DFT results

ωB97M-V/SMD//B3LYP-D4 with no outer waters run on aqueous [TiCl(OH)3(H2O)2]⁻, distorted octahedral, doublet finished: q_IAO(Ti) = 1.26 e, Cl ligand charge (IAO) = -0.68 e, mean IAO fragment charge per hydroxido ligand = -0.57 e, mean IAO charge of the aqua ligands = 0.06 e, partial charge on the most positive H atom from intrinsic atomic orbital analysis = 0.428 e, integrated spin density on Ti = 0.98